Computed values

At the r2SCAN+rVV10 level, an Au (111) coating on Ti-ended tetragonal perovskite-structured PbTiO₃ (100) shows a separation between the metal and substrate slabs of 2.53 Å.
At the r2SCAN+rVV10 level, C2/c Bi2Ti4O11(20-1) on Fd-3m Si(111), fit 3 shows a minimum distance across the interface d_min of 1.67 Å.
At the r2SCAN+rVV10 level, a Co₂MnSn (100)/Ru (101̄0) stack shows a separation work of 4.76 J/m2, a minimum distance across the interface d_min of 2.37 Å and a Φ(Co₂MnSn) − Φ(Ru) of -0.535 eV.
At the r2SCAN+rVV10 level, a GeSe (100)/BP (100) stack, lattice match 2 shows a minimum distance across the interface d_min of 2.03 Å and an interface dipole potential of -0.110 eV.
At the r2SCAN+rVV10 level, an AgMg (110) coating on Li-ended γ-LiAlO2-structured LiAlO₂ (101) (remark: this method failed a lab check: a work of adhesion's change between two substrates) shows an ideal work of separation (W_sep) of 0.650 J/m2, a work of adhesion (capped at twice the metal surface energy) of 0.649 J/m2 and a Young–Dupré contact angle of 114 °.
According to r2SCAN+rVV10 with HSE06 band edges, a film of KDyS₂ (0001) on CaAgP (101̄0) (remark: 4f levels left out) has a valence band step from CaAgP to KDyS₂ of -2.33 eV and a conduction band step from CaAgP to KDyS₂ of 0.689 eV.
At the r2SCAN+rVV10 level, a Sn (100)/TiRu (110) stack, lattice match 2 shows a separation work of 3.04 J/m2, a minimum distance across the interface d_min of 2.73 Å and a Φ(Sn) − Φ(TiRu) of -0.571 eV.
At the r2SCAN+rVV10 level, a Si₂N₂O (010)/CdTe (100) stack shows a separation work of 1.15 J/m2, a minimum distance across the interface d_min of 2.26 Å and an interface dipole potential of 0.450 eV.
According to r2SCAN+rVV10, a TiN (001) coating on fluorite-structured CeO₂ (110) (remark: this method failed a lab check: a work of adhesion's change between two substrates) has an ideal work of separation (W_sep) of 1.97 J/m2, a work of adhesion (capped at twice the metal surface energy) of 1.97 J/m2 and a Young–Dupré contact angle of 84.0 °.
At the r²SCAN level, AlCuNi (space group Cmcm) shows a modulus of elasticity in shear of 65 GPa and a modulus of elasticity of 173 GPa.
At the HSE06 with spin-orbit coupling where it matters, at 300 K level, orthorhombic ZnSiN₂ shows an n-type DOS effective mass md* at the HSE06 level of 0.35 m_e.
According to HSE06+SOC, the interface of In₀.₃₇₅Ga₀.₆₂₅As₀.₆₈₇₅Sb₀.₃₁₂₅ with AlₓGa₁₋ₓSb (x = 0.6875) (substrate: InAs(001)) has a conduction band step from In₀.₃₇₅Ga₀.₆₂₅As₀.₆₈₇₅Sb₀.₃₁₂₅ to Al₀.₆₈₇₅Ga₀.₃₁₂₅Sb of 1.10 eV, a valence band step from Al₀.₆₈₇₅Ga₀.₃₁₂₅Sb to In₀.₃₇₅Ga₀.₆₂₅As₀.₆₈₇₅Sb₀.₃₁₂₅ of 0.0137 eV, a computed bandgap of In₀.₃₇₅Ga₀.₆₂₅As₀.₆₈₇₅Sb₀.₃₁₂₅ of 0.188 eV and a computed bandgap of Al₀.₆₈₇₅Ga₀.₃₁₂₅Sb of 1.30 eV.
According to r2SCAN+rVV10, a CoB (001)/Cu₂ZnSiS₄ (010) stack (remark: this method failed a lab check: work of separation) has a separation work of 1.23 J/m2.
At the r2SCAN+rVV10 level, Cd₂GeSiAs₄(100) surface (space group I4̄) shows a γ_surf of 0.88 J/m2.
According to r2SCAN with HSE06 band edges, Zr₂Si in contact with Ge (001) has an n-type Schottky barrier height of 0.497 eV and a p-type Schottky barrier height of 0.156 eV.
At the r2SCAN+rVV10 level, P-3m1 Ti2O(0001) on P41212 SiO2(101) shows a minimum distance across the interface d_min of 2.08 Å and an interface dipole potential of -1.16 eV.